First-principles data

rock salt AmP was studied in PBEsol+D4, where its formation energy equals -1.30 eV atom⁻¹.
The neutral V_Mg defect (next to 3 S and 1 Se) in Mg2Cd2S3Se [Cm] (32-atom cell, from the pure elements) was studied in GGA-PBEsol, where its formation enthalpy equals 5.42 eV.
Within BEEF-vdW, Hf4Zr4C7N [Cm] is found to have a DOS within ~0.4 eV of EF of 0.168 states/eV per atom.
Within HSE06 hybrid DFT, Cd substituting for Zn in ZnAl [P4/mmm] (1 in 16) is found to have an energy of substitution of 0.42 eV.
Ga4NPAs2(100) [I-42m] (10.6 Å film) was studied in HISS, where its IP equals 5.06 eV.
Within HSE06 hybrid DFT, RhPt8Al2(100) [C2/m] (13.3 Å film) (remark: doubtful: it includes the strain energy of another functional's geometry) is found to have a surface energy γ of 2.06 J m-2.
The neutral V_Ga defect (site 6 of 6) in Ga6Al2NP7 [Pm] (32-atom cell, from the pure elements) was studied in r2SCAN meta-GGA, where its formation enthalpy equals 4.88 eV.
Ti2Mo2Rh [I4/mmm] was studied in r2SCAN meta-GGA, where its a equals 3.116 angstrom and its cell parameter along the c axis equals 15.73 angstrom.